Simulation summary

LiCa7Cu16O32 (P1, no. 1) | r²SCAN+U | volume 11 Å³ per atom
Cu2MgSiSe3S (Cm, no. 8) | HSE06 | magnetic moment 0.0 μB per atom
Be3BN3 (P63/mmc, no. 194) | r2SCAN | magnetic moment 0.0 μB per atom
Ba4Fe3Cr(SO4)8 (P-1, no. 2) | r²SCAN+U | bulk modulus 40 GPa